Within r2SCAN, a nitrogen substitutional on oxygen paired with the sodium interstitial in α-quartz silicon dioxide [P3221] is found to have a pairing energy (isolated defects minus complex) for (N_O–Na_i)[+1] from N_O[0] + Na_i[+1] of 0.19 eV and a pairing energy (isolated defects minus complex) for (N_O–Na_i)[0] from N_O[-1] + Na_i[+1] of 1.36 eV.
Within HSE06, Ca on Al's site next to Y on Al's site in wurtzite AlN [P63mc] is found to have a pairing energy (isolated defects minus complex) for (Ca_Al–Y_Al)[+1] from Ca_Al[+1] + Y_Al[0] of 0.03 eV, a pairing energy (isolated defects minus complex) for (Ca_Al–Y_Al)[0] from Ca_Al[0] + Y_Al[0] of -0.05 eV and a pairing energy (isolated defects minus complex) for (Ca_Al–Y_Al)[-1] from Ca_Al[-1] + Y_Al[0] of -0.10 eV.
A carbon substitutional on oxygen paired with a nitrogen substitutional on oxygen in baddeleyite (zirconium oxide) was studied in HSE06 (remark: a level of C_O–N_O may be missing), where its pairing energy (isolated defects minus complex) for (C_O–N_O)[+2] from C_O[+3] + N_O[-1] equals 2.60 eV, its pairing energy (isolated defects minus complex) for (C_O–N_O)[+1] from C_O[+2] + N_O[-1] equals 2.43 eV and its pairing energy (isolated defects minus complex) for (C_O–N_O)[-3] from C_O[-2] + N_O[-1] equals -0.40 eV.
Within HSE06, a scandium substitutional on hafnium paired with the fluorine interstitial in baddeleyite-type hafnium dioxide (remark: Sc_Hf–F_i can rearrange into a lower defect; F_i can rearrange into a lower defect) is found to have a pairing energy (isolated defects minus complex) for E_F = E_v + E_g/2 of -0.12 eV and a pairing energy (isolated defects minus complex) for n-type limit, E_F = E_c of -0.12 eV.
A fluorine substitutional on oxygen paired with a fluorine substitutional on oxygen in α-quartz germanium oxide was studied in r2SCAN, where its pairing energy (isolated defects minus complex) for (F_O–F_O)[+2] from F_O[+1] + F_O[+1] equals -0.36 eV, its pairing energy (isolated defects minus complex) for (F_O–F_O)[0] from F_O[-1] + F_O[+1] equals 1.79 eV and its pairing energy (isolated defects minus complex) for (F_O–F_O)[-2] from F_O[-1] + F_O[-1] equals -0.38 eV.
Interstitial F next to interstitial F in diamond cubic Si [Fd-3m] was studied in r2SCAN, where its pairing energy (isolated defects minus complex) for (F_i–F_i)[+2] from F_i[+1] + F_i[+1] equals -0.15 eV and its pairing energy (isolated defects minus complex) for (F_i–F_i)[0] from F_i[-1] + F_i[+1] equals 1.46 eV.
A calcium substitutional on gallium paired with a calcium substitutional on gallium in wurtzite gallium(III) nitride [P63mc] was studied in HSE06 (remark: the host may rearrange around Ca_Ga–Ca_Ga(+1)), where its pairing energy (isolated defects minus complex) for p-type limit, E_F = E_v equals 0.68 eV.
Within HSE06, a zinc substitutional on aluminum paired with a zirconium substitutional on aluminum in α-aluminium oxide (remark: Zn_Al–Zr_Al(-3) has rearranged away from the named sites; some electrons of Zn_Al–Zr_Al(-3) may be the host's own) is found to have a pairing energy (isolated defects minus complex) for n-type limit, E_F = E_c of -0.06 eV.
Within PBE0, an aluminum substitutional on hafnium paired with a strontium substitutional on hafnium in HZO [Pc] (atomically ordered alloy) (remark: the host may rearrange around Al_Hf–Sr_Hf(0)) is found to have a pairing energy (isolated defects minus complex) for (Al_Hf–Sr_Hf)[0] from Al_Hf[0] + Sr_Hf[0] of 1.22 eV.
S on O's site next to interstitial H in β-Ga2O3 [C2/m] was studied in r2SCAN (remark: S_O–H_i(+5) may not be converged; the host may rearrange around S_O–H_i(+5); S_O(+4) may not be converged; the host may rearrange around S_O(+4)), where its pairing energy (isolated defects minus complex) for (S_O–H_i)[+5] from S_O[+4] + H_i[+1] equals -1.02 eV.
An aluminum substitutional on zinc paired with an indium monovacancy in IGZO [P2/m] (atomically ordered alloy) was studied in HSE06 (remark: Al_Zn–v_In can rearrange into a lower defect), where its pairing energy (isolated defects minus complex) for (Al_Zn–V_In)[-1] from Al_Zn[+1] + V_In[-2] equals 0.76 eV and its pairing energy (isolated defects minus complex) for (Al_Zn–V_In)[-2] from Al_Zn[+1] + V_In[-3] equals 0.94 eV.
Within HSE06, a nitrogen substitutional on oxygen paired with the hydrogen interstitial in magnesia [Fm-3m] (remark: N_O–H_i(+4) may not be converged; N_O(+4) may not be converged) is found to have a pairing energy (isolated defects minus complex) for p-type limit, E_F = E_v of -0.81 eV.